BaCa2Au2 in Cmc21, (010) surface, 14.6 Å film by HSE03+SOC (remark: doubtful) -> mean density of states in a window of roughly ±0.2 eV centred on EF 0.647 states/eV per atom
In2Ga2S3Se3 in Cm, neutral Ga self-interstitial (Ga_i), pure-element reservoirs, 30-atom supercell by HSE06+D3(BJ) (remark: doubtful: it includes the strain energy of another functional's geometry) -> defect formation enthalpy ΔHf -0.01 eV
rutile SnO2 in P42/mnm, P substituting for O, 6.25% P by GGA-PBEsol -> total magnetization of the cell 0.926 μB, largest on-site spin moment 0.459 μB
K2Na2PbO4 in C2/m by SevenNet-l3i5 (machine-learned potential) -> E_f -1.25 eV/atom
Ta3Nb4Rh, (110) slab, thickness t ≈ 9 Å by r²SCAN -> calculated electronic band gap 0.00 eV
CsAuNH3 in C2/c, Cd substituting for Au, 1 in 8 by HSE -> calculated occupied-unoccupied gap 0.000 eV
In3B3P5As in P3m1, Si substituting for B (next to 3 As and 1 P), 1 in 9 by r²SCAN-L -> mean density of states in a window of roughly ±0.4 eV centred on EF 0.101 states/eV per atom
Ta3AlC2 in P63/mmc by r²SCAN+SOC -> mean density of states in a window of roughly ±0.4 eV centred on EF 0.172 states/eV per atom
ZrTiI4, atomically thin sheet by HSE -> calculated occupied-unoccupied gap 0.589 eV
Ti2PS2 in R-3m, atomically thin sheet, 3-layer by r²SCAN -> mean density of states in a window of roughly ±0.2 eV centred on EF 0.466 states/eV per atom
Zr2Ni4InGa in P-3m1 by PET-OMat-S (machine-learned potential) -> E_f -0.49 eV/atom
GaSn2Sb in I-42d, substitutional In impurity at the Ga site (InGa), site fraction 1/8 by SevenNet-l3i5 (machine-learned potential) -> energy of substitution 0.30 eV